Calculated properties

gas-phase reaction CH3C(O)OH + SiCl(OSiH3)3 → HCl + Si(OSiH3)3(OC(O)(CH3)), second reactant: a molecular model of a chloride; surface modeled: silica
functional: ωB97M-V//ωB97X-D3(BJ)
remark: not checked against measurements
reaction Gibbs energy Δ_rG at 100 °C and 1 bar: -0.1 kJ/mol
reaction Gibbs energy Δ_rG at 200 °C and 1 bar: 3.6 kJ/mol
reaction Gibbs energy Δ_rG at 300 °C and 1 bar: 7.1 kJ/mol
reaction Gibbs energy Δ_rG at 400 °C and 1 bar: 10.4 kJ/mol

oxidative addition reaction IrCl(CO)₂ + SiH₂Cl₂ → Ir(SiH₂Cl)Cl₂(CO)₂ in the gas phase
functional: ωB97M-V//ωB97X-D3(BJ)
remark: this method missed its lab check on transition metals' reaction enthalpies
reaction Gibbs energy Δ_rG at 100 °C and 1 bar: -17.9 kJ/mol
reaction Gibbs energy Δ_rG at 200 °C and 1 bar: -0.1 kJ/mol
reaction Gibbs energy Δ_rG at 300 °C and 1 bar: 17.6 kJ/mol
reaction Gibbs energy Δ_rG at 400 °C and 1 bar: 35.1 kJ/mol